Simulation summary

formula; space group; system; functional; remark; result
tetragonal AmOBr; P4/nmm; neutral vacant Am site (Va_Am), simulation box of 24 atoms; GGA-PBEsol; doubtful; "mean density of states in a window of roughly ±0.4 eV centred on E_F 1.281 states/eV per atom; spin polarisation near the Fermi level 100 %"
hexagonal MgAg₃; P6₃/mmc; (0001) surface, t_film = 9.5 Å; HSE; doubtful; work function Φ 4.3 eV
hexagonal Sr₂Zn₂Sb₂O; P6₃/mmc; neutral vacant Sr site (Va_Sr) (6-fold site), simulation box of 42 atoms; r²SCAN; doubtful; calculated width of the largest electronic gap close to E_F 0.776 eV
monoclinic Sb₄SSe₃Te₂; Cm; neutral vacant Sb site (Va_Sb) (site 3 of 4), 30-atom supercell, referenced to the pure elements; r2SCAN+D3(BJ); -; formation enthalpy 1.7 eV
NiCuAl2; Fm-3m; -; GGA-PBEsol; -; V/N 12 Å³ per atom
rhombohedral Sc₂GeTe; R3m; (11-20) surface, t_film = 5.9 Å; HSE; doubtful; electron affinity χ 3.7 eV
orthorhombic Ag₂SnS₂Te; Cmc2₁; (100) surface, t_film = 18.4 Å; r²SCAN; -; surface energy σ 0.2 J/m²
trigonal BaMgZn₂Ga₂; P-3m1; -; GGA-PBEsol; -; incompressibility 52 GPa
cubic Fr₂KAlCl₆; Fm-3m; Cs atom occupying a K lattice site (Cs_K), sublattice concentration 1/4; GGA-PBEsol; -; substitution energy 0.4 eV
Ti15Te10Br2; Cm; close pair; HSE; doubtful: it includes the strain energy of another functional's geometry; pair interaction energy (negative = attractive) -0.023 eV
WReSe3S; -; sheet; optB88-vdW; doubtful: the cell and its end members may not have kept one structure; mixing enthalpy ΔH_mix with respect to WReS₄ and WReSe₄ in the same 2D structure 12.16 meV/atom
tetragonal Ga₂S₂Se; I4₁md; -; HSE; -; calculated energy band gap 3.5 eV
Ge6SiC; P1; neutral C vacancy, 32-atom cell; r²SCAN; -; mean density of states in a window of roughly ±0.4 eV centred on E_F 0.173 states/eV per atom
Mg3Y2Au4; P-3m1; -; PET-OMAD-S (machine-learned potential); -; enthalpy of formation -0.7 eV per atom
NiV2S4; C2/m; -; vdW-DF2; -; mean density of states in a window of roughly ±0.2 eV centred on E_F 0.713 states/eV per atom
monoclinic Au₃In₂Sb; C2/m; neutral Sb on the Au site (Sb_Au) (site 2 of 2), 36-atom supercell, referenced to the pure elements; PET-OMAD-S (machine-learned potential); -; formation enthalpy 1.0 eV
NaCl-type TmAs; -; (110) surface, t_film = 6.1 Å; r²SCAN; -; total magnetic moment per atom 0.9 μ_B/atom
hexagonal Sr₂Pt₃Zn₆; P-62m; (10-10) surface, t_film = 6.7 Å; SG4; -; calculated energy band gap 0.0 eV
rhombohedral Y₃C₂; R-3m; -; vdW-DF3-opt2; doubtful: it includes the strain energy of another functional's geometry; enthalpy of formation -0.4 eV per atom
orthorhombic IrRh; Pmmn; (110) surface, t_film = 11.0 Å; HSE; -; calculated energy band gap 0.0 eV
monoclinic Zn₂Si₃O₈; C2/m; Cd atom occupying a Zn lattice site (Cd_Zn), sublattice concentration 1/6; PET-OMat-S (machine-learned potential); -; substitution energy 1.6 eV
rock-salt CeO; -; -; r2SCAN-L; -; V/N 15 Å³ per atom
monoclinic MnPdO₄; C2/m; 2D sheet, 2L; r²SCAN; "not the ground state; doubtful"; hole effective mass m_h* harmonically averaged over directions 2.704 m0
Sr2AgO2Br; R-3m; (11-20) surface, 4.0 Å film; HSE12s; -; ionization potential (IP) 4.8 eV